Simulation summary

We ran r2SCAN on Mn4Ta2O9 (#165) and found that its G-modulus is 54 GPa and its modulus of elasticity is 146 GPa.

When Co13Ga3 (#38) is calculated with r2SCAN, the G-modulus is 79 GPa and the modulus of elasticity is 208 GPa.